Simulation summary

formula, symmetry, system, theory, remark, electron work function [eV]
La3Cu, P4/mmm, "(110) surface, 5.1 Å film", DFT-r2SCAN, -, 2.75
Ta5Fe, P4/mmm, "(110) surface, 6.7 Å film", DFT-r2SCAN, doubtful, 4.67
Sr2PdZn, R3m, "(11-20)-oriented surface, 8.8 Å thick", vdW-DF3-opt2, -, 3.11
Zr2ZnC, Cmcm, "(001) surface, 4.5 Å film", DFT-r2SCAN, -, 3.35
CaMgAu2, R-3m, "(11-20)-oriented surface, 11.6 Å thick", r²SCAN+SOC, -, 3.59
HfTi4C5, I4/mmm, "(110)-oriented surface, 8.7 Å thick", OFR2, -, 4.21
RuCo2Cu, I-4m2, "(100)-oriented surface, 7.0 Å thick", rev-vdW-DF2, -, 4.93
LaYBi, P4/nmm, "(100)-oriented surface, 4.6 Å thick", DFT-HSE06, -, 2.97
NiAl4, I4/mmm, "(110)-oriented surface, 3.9 Å thick", optB86b-vdW, -, 4.59
IrBiP, P21/c, "(010)-oriented surface, 9.4 Å thick", DFT (LDA), -, 4.83
Sc2SiS, -, "(11-20)-oriented slab, ~7 Å slab cut parallel to {110} of the cubic parent structure, with In occupying the outermost Sc sites", mTASK, doubtful, 3.89
YTi2Ga2, I4/mmm, "(100)-oriented surface, 4.0 Å thick", DFT-PBEsol, -, 3.85
AuCoS2, P2/c, "(010)-oriented surface, 6.6 Å thick", r²SCAN+rVV10, doubtful, 5.01
NbFeGe, Pnma, "(010)-oriented surface, 7.6 Å thick", vdW-DF, -, 4.21
Ag8Zn2Ga, C2/m, "(001) surface, 12.2 Å film", DFT-r2SCAN, -, 4.12
TiVN, P3m1, "(11-20)-oriented surface, 8.7 Å thick", optB86b-vdW, -, 3.54
Sc4C2SbTe, P-6m2, "(11-20)-oriented surface, 8.6 Å thick", DFT-r2SCAN, -, 3.90
Ge11C, C2, "(100)-oriented surface, 8.1 Å thick", DFT-PBEsol, -, 4.46
Hf3RhPd2Al3, P-62m, "(10-10)-oriented surface, 18.6 Å thick", mBEEF, -, 3.98
BaMn2Bi2, I4/mmm, "(101)-oriented surface, 4.3 Å thick", DFT-PBEsol, not the ground state, 3.86
La4AsTe3, R-3m, "(10-10)-oriented surface, 5.1 Å thick", DFT-HSE06, -, 2.89
CsKZnSn, Ama2, "(010) surface, 12.3 Å film", DFT (LDA), -, 2.47
IrAuSn4, -, "(101) film, about 11 Å thick ({111} on the underlying cubic axes), with In for the outermost Sn", DFT-PBEsol, -, 4.21
SrGaSi, P-6m2, "(11-20)-oriented surface, 4.2 Å thick", r²SCAN+rVV10, -, 3.49
FeIr2Pt, -, "(100)-oriented slab, thickness: approx. 8 Å", DFT (LDA), -, 5.35
TaNb2Mo3, Cmm2, "(010)-oriented surface, 11.4 Å thick", DFT-r2SCAN, -, 4.57
Co2CuAl2, I4/mmm, "(110)-oriented surface, 6.0 Å thick", vdW-DF2, -, 4.53
SrSn4, Cmcm, "(110)-oriented surface, 9.1 Å thick", DFT-PBEsol, -, 3.31
Ni2AgCu5, Pmm2, "(110)-oriented surface, 8.3 Å thick", DFT-HSE06, -, 4.65
Mn2FeAl3, P4/mmm, "(101)-oriented surface, 5.4 Å thick", DFT-HSE06, doubtful, 3.84
V3Ru2Fe2, -, "(0001) film, about 12 Å thick (on the ordered crystal's own axes), with Co for the outermost Fe", DFT-PBEsol, -, 4.51
Zr3Cu4Al2, C2/m, "(001) surface, 14.1 Å film", DFT-PBEsol, -, 4.04